DFT results

DFT (PBEsol) gives titanium-doped HfO₂ in the polar Pca2_1 phase, Ti on 6.25% of cation sites ((001) film at +2% biaxial strain, one quasi-random Hf30Ti2O64 cell, uniform polarization reversal with the polar and spacer layers swapping roles) (remark: the same calculation in r2SCAN+rVV10 missed its lab check; probably an upper bound; real films switch at far lower fields) an intrinsic coercive field for forward switching, from the steepest slope of the energy path of 33.1 MV/cm and a homogeneous-switching coercive field from the path's steepest slope, backward of 27.6 MV/cm.

DFT-LDA gives polar o-ZrO₂ co-doped on the cation sublattice with Ba (6.25%) and W (6.25%) (stress-free, one quasi-random Zr28Ba2W2O64 cell, uniform polarization reversal with oxygen crossing the cation planes, through Pbcm) (remark: the same calculation in r2SCAN+rVV10 missed its lab check; real films switch at far lower fields) an intrinsic coercive field for forward switching, from the steepest slope of the energy path of 13.2 MV/cm and a homogeneous-switching coercive field from the path's steepest slope, backward of 12.7 MV/cm.

DFT (PBEsol) predicts that wurtzite AlN with Sr on 25% of the cation sites and Hf on 25% of the cation sites (stress-free, one quasi-random Al24Sr12Hf12N48 cell, uniform polarization reversal through the layered hexagonal structure) (remark: the same calculation in r2SCAN+rVV10 missed its lab check; real films switch at far lower fields) has an intrinsic coercive field for forward switching, from the steepest slope of the energy path of 25.8 MV/cm and a homogeneous-switching coercive field from the path's steepest slope, backward of 16.4 MV/cm.

DFT-LDA predicts that GaN (wurtzite), Gd content 33.3% of cation sites ((0001) film at +2% biaxial strain, one quasi-random Ga32Gd16N48 cell, uniform polarization reversal through the layered hexagonal structure) (remark: the same calculation in r2SCAN+rVV10 missed its lab check; real films switch at far lower fields) has an intrinsic coercive field for forward switching, from the steepest slope of the energy path of 25.0 MV/cm and a homogeneous-switching coercive field from the path's steepest slope, backward of 25.2 MV/cm.

DFT (PBEsol) predicts that polar o-HfO₂ co-doped on the cation sublattice with La (6.25%) and V (6.25%) (stress-free, one quasi-random Hf28La2V2O64 cell, uniform polarization reversal through the tetragonal structure) (remark: the same calculation in r2SCAN+rVV10 missed its lab check; the tetragonal structure is distorted; real films switch at far lower fields) has an intrinsic coercive field for forward switching, from the steepest slope of the energy path of 8.8 MV/cm and a homogeneous-switching coercive field from the path's steepest slope, backward of 10.5 MV/cm.

r2SCAN+rVV10 gives zinc- and germanium-codoped wurtzite AlN, with 8.33% and 8.33% of cation sites occupied, respectively (stress-free, one quasi-random Al40Zn4Ge4N48 cell, uniform polarization reversal through the layered hexagonal structure) (remark: this method missed its lab check; real films switch at far lower fields) an intrinsic coercive field for forward switching, from the steepest slope of the energy path of 33.5 MV/cm and a homogeneous-switching coercive field from the path's steepest slope, backward of 34.1 MV/cm.

DFT-LDA predicts that polar orthorhombic (Pca21) Hf0.5Zr0.5O2 with Ba on 3.12% of the cation sites and compensating vacancies on 1.56% of the O sites ((111) film at -2% biaxial strain, one quasi-random Zr16Hf15BaO63 cell, uniform polarization reversal with the polar and spacer layers swapping roles) (remark: the same calculation in r2SCAN+rVV10 missed its lab check; real films switch at far lower fields) has an intrinsic coercive field for forward switching, from the steepest slope of the energy path of 9.9 MV/cm and a homogeneous-switching coercive field from the path's steepest slope, backward of 3.7 MV/cm.

DFT (r2SCAN) predicts that cerium-doped HfO₂ in the polar Pca2_1 phase, Ce on 6.25% of cation sites ((001) film at +3% biaxial strain, one quasi-random Hf30Ce2O64 cell, uniform polarization reversal with the polar and spacer layers swapping roles) (remark: the same calculation in r2SCAN+rVV10 missed its lab check; real films switch at far lower fields) has an intrinsic coercive field for forward switching, from the steepest slope of the energy path of 24.3 MV/cm and a homogeneous-switching coercive field from the path's steepest slope, backward of 26.6 MV/cm.